Computed values

1. zinc-blende indium phosphide, In on the P site (InP), N↑ − N↓ equivalent to 3 μB at q = +1 and 2 μB at q = 0: DFT-r2SCAN (remark: such energies were too low in their lab check) vertical emission energy for radiative electron capture at charge state +1 0.34 eV, vertical absorption energy for exciting an electron from the defect at charge 0 to the conduction band 0.80 eV, Eem for hole capture at q = 0 (vertical, if radiative) 0.23 eV, vertical optical transition energy for hole ionization at q = +1 0.69 eV
2. anatase (titanium dioxide), Co-for-Ti substitution (CoTi), μ_tot(q = 0) = 3 μB, μ_tot(q = -1) = 4 μB, q = 0 in a metastable atomic configuration: DD-r2SCAN (remark: the same atoms are lower as another defect; a lower electronic state was found; such values missed their lab check) vertical emission energy for radiative electron capture at charge state 0 1.84 eV, vertical absorption energy for exciting an electron from the defect at charge -1 to the conduction band 3.88 eV
3. monoclinic ZrO2 [P21/c], Y on Zr's site, net spin 2 μB at charge +1 and 1 μB at charge 0, in a metastable form at charge +1: DD-r2SCAN (remark: the same atoms are lower as another defect; such values missed their lab check) vertical emission energy for radiative electron capture at charge state +1 4.05 eV
4. β-gallium oxide [C2/m, #12], Rh-for-Ga substitution (RhGa), Ga site with O coordination number 6 and average bond distance 2.00 Å, supercell moment 1 μB for charge +1, 0 μB for charge 0: DD-r2SCAN (remark: such values missed their lab check) vertical emission energy for radiative electron capture at charge state +1 2.65 eV, vertical absorption energy for exciting an electron from the defect at charge 0 to the conduction band 4.25 eV
5. ordered Hf0.5Zr0.5O2 [Pc, #7], C-for-O substitution (CO), O site, 1 Hf + 2 Zr neighbours at a mean 2.11 Å, net moment 1 μB at charge +1 and 0 μB at charge 0, metastable form at charge +1: DFT-HSE06 (remark: one charge is never the lowest (negative U); the host also self-traps holes; such energies were too low in their lab check) Eem for hole capture at q = 0 (vertical, if radiative) 1.90 eV, vertical optical transition energy for hole ionization at q = +1 4.06 eV
6. rutile SnO2 [P42/mnm], Zn on Sn's site, net spin 2 μB at charge 0 and 1 μB at charge -1: DFT-r2SCAN (remark: the same atoms are lower as another defect; such energies were too low in their lab check) vertical emission energy for radiative electron capture at charge state 0 1.25 eV, vertical optical transition energy for hole ionization at q = 0 0.53 eV
7. 4H-silicon carbide [P6_3mc, #186], Al-for-C substitution (AlC), at a cubic (k) C lattice site, total spin moment 1 μB in the +4 charge state and 2 μB in the +3 charge state: HISS (remark: it has rearranged away from the named sites; the spin is unsure; an unsure charge correction; such values missed their lab check) vertical emission energy for radiative electron capture at charge state +4 1.90 eV, vertical optical transition energy for hole ionization at q = +4 1.78 eV
8. wurtzite AlN [P63mc], C on Al's site, net spin 1 μB at charge 0 and 0 μB at charge -1: DD-r2SCAN (remark: such values missed their lab check) vertical emission energy for radiative electron capture at charge state 0 0.29 eV, vertical absorption energy for exciting an electron from the defect at charge -1 to the conduction band 3.83 eV, Eem for hole capture at q = -1 (vertical, if radiative) 2.81 eV, vertical optical transition energy for hole ionization at q = 0 6.36 eV
9. alpha-alumina [R-3c, #167], vacancy-vacancy pair (VO–VO), N↑ − N↓ equivalent to 1 μB at q = +1 and 0 μB at q = 0: DFT-HSE06 (remark: such energies were too low in their lab check) vertical emission energy for radiative electron capture at charge state +1 2.64 eV, vertical absorption energy for exciting an electron from the defect at charge 0 to the conduction band 4.99 eV, Eem for hole capture at q = 0 (vertical, if radiative) 3.13 eV, vertical optical transition energy for hole ionization at q = +1 5.48 eV
10. diamond cubic silicon [Fd-3m, #227], Ru in an interstitial position (Ru_i), N↑ − N↓ equivalent to 1 μB at q = +1 and 2 μB at q = 0: DD-r2SCAN (remark: such values missed their lab check) vertical emission energy for radiative electron capture at charge state +1 1.05 eV, vertical absorption energy for exciting an electron from the defect at charge 0 to the conduction band 1.10 eV, vertical optical transition energy for hole ionization at q = +1 0.09 eV
11. wurtzite beryllium oxide [P6_3mc, #186], O vacancy (VO), N↑ − N↓ equivalent to 1 μB at q = +1 and 0 μB at q = 0: DD-r2SCAN (remark: such values missed their lab check) vertical emission energy for radiative electron capture at charge state +1 4.40 eV, vertical absorption energy for exciting an electron from the defect at charge 0 to the conduction band 8.19 eV, Eem for hole capture at q = 0 (vertical, if radiative) 3.52 eV, vertical optical transition energy for hole ionization at q = +1 7.31 eV
12. InGaZnO4 (IGZO) [P2/m, #10], vacancy-Ga pair (VZn–GaZn), cation-ordered cell, M = 1 μB at charge +2, M = 0 μB at charge +1: DFT-r2SCAN (remark: one charge is never the lowest (negative U); such energies were too low in their lab check) vertical emission energy for radiative electron capture at charge state +2 0.40 eV, vertical optical transition energy for hole ionization at q = +2 1.39 eV
13. wurtzite gallium nitride, Sc-Li pair (ScGa–LiGa), N↑ − N↓ equivalent to 3 μB at q = +1 and 2 μB at q = 0: HISS (remark: the same atoms are lower as another defect; the spin is unsure; such values missed their lab check) vertical emission energy for radiative electron capture at charge state +1 2.76 eV, vertical optical transition energy for hole ionization at q = +1 1.30 eV
14. 2H-tungsten disulfide, H in an interstitial position (H_i), N↑ − N↓ equivalent to 1 μB at q = 0 and 0 μB at q = -1: DFT-HSE06 (remark: such energies were too low in their lab check) vertical emission energy for radiative electron capture at charge state 0 0.22 eV, vertical absorption energy for exciting an electron from the defect at charge -1 to the conduction band 0.47 eV, Eem for hole capture at q = -1 (vertical, if radiative) 1.05 eV, vertical optical transition energy for hole ionization at q = 0 1.29 eV
15. quartz (silica) [P3_221, #154], vacancy-vacancy pair (VO–VO), N↑ − N↓ equivalent to 0 μB at q = +2 and 1 μB at q = +1: DFT-HSE06 (remark: one charge is never the lowest (negative U); an unsure charge correction; such energies were too low in their lab check) vertical emission energy for radiative electron capture at charge state +2 2.46 eV, vertical absorption energy for exciting an electron from the defect at charge +1 to the conduction band 5.89 eV, Eem for hole capture at q = +1 (vertical, if radiative) 1.93 eV, vertical optical transition energy for hole ionization at q = +2 5.37 eV
16. cubic indium oxide, H-N pair (H_i–N_O), μ_tot(q = +1) = 1 μB, μ_tot(q = 0) = 0 μB, q = 0 in a metastable atomic configuration: DD-r2SCAN (remark: one charge is never the lowest (negative U); the host also self-traps holes; such values missed their lab check) Eem for hole capture at q = 0 (vertical, if radiative) 1.09 eV, vertical optical transition energy for hole ionization at q = +1 3.36 eV
17. monoclinic hafnium oxide [P2_1/c, #14], vacancy-Ca pair (VO–CaHf), O site with Hf coordination number 3 and average bond distance 2.08 Å, supercell moment 1 μB for charge +1, 0 μB for charge 0: DFT-r2SCAN (remark: one charge is never the lowest (negative U); one charge would lose its carrier to a band; such energies were too low in their lab check) vertical emission energy for radiative electron capture at charge state +1 3.71 eV
18. diamond (carbon), substitutional Na (NaC), N↑ − N↓ equivalent to 2 μB at q = -1 and 1 μB at q = -2: DD-r2SCAN (remark: the spin is unsure; such values missed their lab check) vertical emission energy for radiative electron capture at charge state -1 1.20 eV, vertical absorption energy for exciting an electron from the defect at charge -2 to the conduction band 1.48 eV, Eem for hole capture at q = -2 (vertical, if radiative) 4.10 eV, vertical optical transition energy for hole ionization at q = -1 4.38 eV
19. tetragonal SrTiO3 [I4/mcm], vacancy of Ti, net spin 0 μB at charge 0 and 1 μB at charge -1, in a metastable form at charge 0: HISS (remark: a lower electronic state was found; one charge is never the lowest (negative U); depends on the cell's size; may include a distortion of the host itself; such values missed their lab check) vertical emission energy for radiative electron capture at charge state 0 2.19 eV, vertical optical transition energy for hole ionization at q = 0 1.87 eV
20. zinc-blende Si0.5Ge0.5, Ir-for-Si substitution (IrSi), atomically ordered alloy, net magnetization 0 μB/cell (q = +1), 1 μB/cell (q = 0): DFT-r2SCAN (remark: such energies were too low in their lab check) vertical emission energy for radiative electron capture at charge state +1 0.36 eV, vertical absorption energy for exciting an electron from the defect at charge 0 to the conduction band 0.48 eV, Eem for hole capture at q = 0 (vertical, if radiative) 0.30 eV, vertical optical transition energy for hole ionization at q = +1 0.42 eV
21. zinc-blende ZnS [F-43m], Cr on Zn's site, net spin 4 μB at charge 0 and 5 μB at charge -1: DD-r2SCAN (remark: such values missed their lab check) vertical emission energy for radiative electron capture at charge state 0 0.73 eV, vertical absorption energy for exciting an electron from the defect at charge -1 to the conduction band 1.29 eV, Eem for hole capture at q = -1 (vertical, if radiative) 2.65 eV, vertical optical transition energy for hole ionization at q = 0 3.21 eV
22. ceria (CeO2) [Fm-3m, #225], Sc-for-Ce substitution (ScCe), N↑ − N↓ equivalent to 3 μB at q = +2 and 2 μB at q = +1: HISS (remark: the same atoms are lower as another defect; such values missed their lab check) vertical emission energy for radiative electron capture at charge state +2 1.92 eV, vertical optical transition energy for hole ionization at q = +2 2.35 eV
23. β-silicon nitride, vacancy-Al pair (VN–AlSi), N site with Si coordination number 3 and average bond distance 1.73 Å, supercell moment 0 μB for charge 0, 1 μB for charge -1: DD-r2SCAN (remark: such values missed their lab check) vertical emission energy for radiative electron capture at charge state 0 1.65 eV, vertical absorption energy for exciting an electron from the defect at charge -1 to the conduction band 3.95 eV, Eem for hole capture at q = -1 (vertical, if radiative) 3.00 eV, vertical optical transition energy for hole ionization at q = 0 5.30 eV
24. cubic yttrium oxide, Cu-for-Y substitution (CuY), Y site, CN = 6 (O), d_avg = 2.28 Å, M = 2 μB (q = 0), 1 μB (q = -1), metastable at q = 0: HISS (remark: such values missed their lab check) vertical emission energy for radiative electron capture at charge state 0 3.29 eV, vertical absorption energy for exciting an electron from the defect at charge -1 to the conduction band 5.96 eV